When the (11-20) surface of Hf2CSe in R3m (5.1 Å film) is calculated with r²SCAN, the electron affinity (EA) is 3.67 eV. When an ordered Rb0.5Na2.5As(0 1 0) slab in Immm (4.5 Å thick film) is calculated with GGA-PBEsol, the electron affinity (EA) is 2.28 eV. When the (100) surface of HfGeO4 in P-421m (11.6 Å film) is calculated with GGA-PBEsol, the electron affinity (EA) is 4.92 eV. When the (001) surface of Cs2PbBrI3 in Immm (9.5 Å film) is calculated with r²SCAN, the electron affinity (EA) is 2.98 eV. When the (010) surface of K2CaSn2S4 in C2/m (8.1 Å film) is calculated with r2SCAN+rVV10, the electron affinity (EA) is 3.17 eV. When a Ga5NAs4(1 0 0) slab in Imm2 (3.8 Å thick film) is calculated with BEEF-vdW, the electron affinity (EA) is 3.79 eV. When the (001) surface of SnGe2 in Imma (12.0 Å film, hydrogen-capped) is calculated with GGA-PBEsol, the electron affinity (EA) is 4.03 eV. When a (10-10)-oriented slab of CdCaCs2I6 (approx. thickness 7 Å, Cl instead of the outermost I) is calculated with HISS, the electron affinity (EA) is 1.95 eV. When a CuNaBrI(11-20) slab in P3m1 (6.5 Å thick film) is calculated with HSE, the electron affinity (EA) is 2.39 eV. We ran GGA-PBEsol on a MgNaSb(1 0 0) slab in P4/nmm (11.5 Å thick film) and found that its electron affinity (EA) is 3.37 eV. We ran HSEsol on the (100) surface of In4S3Se3 in C2 (9.8 Å film) and found that its electron affinity (EA) is 4.87 eV. We ran r²SCAN on a CdK2GeO4(1 0 0) slab in I-4 (11.8 Å thick film) and found that its electron affinity (EA) is 3.20 eV. When a (11-20)-oriented slab of HgGeS (approx. thickness 9 Å, Si instead of the outermost Ge) is calculated with GGA-PBEsol, the electron affinity (EA) is 4.67 eV. When a sheet of MgTeMoO6 in P21212 (2 layers) is calculated with r²SCAN, the electron affinity (EA) is 4.84 eV. When a CdBaS2(0 0 1) slab in Pnma (20.7 Å thick film) is calculated with GGA-PBEsol, the electron affinity (EA) is 4.31 eV. We ran r2SCAN+D3(BJ) on a ScO2(0 1 0) slab in C2/m (6.7 Å thick film) and found that its electron affinity (EA) is 1.58 eV. When a BiScO3(0 0 1) slab in P21/c (11.3 Å thick film) is calculated with HSE, the electron affinity (EA) is 1.98 eV. We ran HSE06+D3 on a two-dimensional (2D) nanosheet of SiTe in C2 (3 layers thick) and found that its electron affinity (EA) is 3.49 eV. When the (11-20) surface of CsO3Cl in R3m (12.7 Å film) is calculated with GGA-PBEsol, the electron affinity (EA) is 1.18 eV. When a TiCsSeS2(1 1 0) slab in P-1 (13.7 Å thick film) is calculated with HSEsol, the electron affinity (EA) is 3.38 eV. When a BiAg2SbSe4(1 1 0) slab in Imma (11.4 Å thick film) is calculated with HSE12s, the electron affinity (EA) is 3.68 eV. We ran r²SCAN on a ZnCd2SSe2(11-20) slab in P3m1 (8.3 Å thick film) and found that its electron affinity (EA) is 4.04 eV. We ran GGA-PBEsol on a NaK2SbO4(1 0 0) slab in I-4 (12.2 Å thick film) and found that its electron affinity (EA) is 3.47 eV. We ran HSE on a CsO4Br(0 0 1) slab in I41/amd (7.4 Å thick film) and found that its electron affinity (EA) is 2.48 eV.